Computed values

r²SCAN+rVV10 gives the etch step (*Si)3SiH + Br(g) → (*Si)3Si• + HBr(g) (Br• taking H) on Si(111) with a single hydrogen atom chemisorbed on each first-layer silicon atom (periodic slab with a lateral area of 1.15 nm²) (remark: the saddle may be that of another motion) a Br-H distance at the transition state (a bond that the reaction forms) of 1.55 Å and a scissile Si–H bond length in the transition structure of 1.89 Å.